Calculated properties

Sc5Ag4In (space group P4/mmm), (110) surface, 4.8 Å film by LDA → work function 3.9 eV
lithium iron tin oxide (LiFeSn$_{2}$O$_{6}$) (space group C2/c, #15), (001) facet, 5.5 Å thick film by r2SCAN+rVV10 (remark: not the ground state) → electron affinity 5.0 eV
β-BiF$_{3}$ by HSE06 → calculated band gap 6.0 eV
YInBi$_{2}$ intermetallic, (110)-oriented film, about 9 Å thick, with lutetium in place of the outermost yttrium by PBEsol (remark: doubtful) → density of states within about 0.2 eV of the Fermi level 0.501 states/eV per atom
potassium tantalum tin oxide (K$_{2}$TaSnO$_{6}$) (space group Fm-3m, #225) by vdW-DF-cx → density of states within about 0.4 eV of the Fermi level 0.489 states/eV per atom
trigonal Cs₃RbK₂Bi₂ (space group P3m1) by r2SCAN (remark: doubtful: the average over energy may be far from the value at the Fermi level itself, and can even change the other way) → density of states within about 0.4 eV of the Fermi level 0.499 states/eV per atom
Pb$_{7}$SSe$_{5}$Te (space group Cm, #8), neutral vacant Se site (site 2 of 5), 42-atom supercell, referenced to the pure elements by PBEsol → formation energy 2.2 eV
strontium calcium antimonide (SrCaSb) (space group I4/mmm, #139), (100) facet, 4.8 Å thick film by PBEsol → ionization potential 2.6 eV
beta-NiC$_{2}$O$_{4}$, Pt replacing Ni, substituted fraction x = 1/4 by r2SCAN (remark: not the ground state) → net spin moment of the cell 6 μB, largest spin moment on one atom 1.696 μB
FePt$_{2}$ intermetallic (space group P-62m, #189) by HSE06 (remark: doubtful: it includes the strain energy of another functional's geometry) → formation energy -0.4 eV per atom
zinc gallium oxide (Zn$_{3}$GaO$_{4}$) (space group I-42m, #121), neutral Zn-on-Ga antisite, simulation box of 32 atoms by r2SCAN+D4 → density of states within about 0.4 eV of the Fermi level 0.085 states/eV per atom
nickel silicide (NiSi) (space group Pmmn, #59), (100) facet, 8.8 Å thick film by MACE-MPA-0 (machine-learned potential) (remark: doubtful) → surface energy 1.7 J/m²
ZrSe5 (space group Cmcm) by r2SCAN+D3(BJ) → volume 26 Å³ per atom
K2H2MnOF5 (space group P21/m), P substituting for O, 1 in 4 by r2SCAN (remark: not the ground state) → substitution energy 4.9 eV
Ca$_{3}$TeC$_{3}$ (space group P-6m2, #187) by PBEsol → calculated band gap 0.6 eV
niobium platinum germanide (NbPtGe) (space group Pnma, #62) by HSE06 → density of states within about 0.4 eV of the Fermi level 0.427 states/eV per atom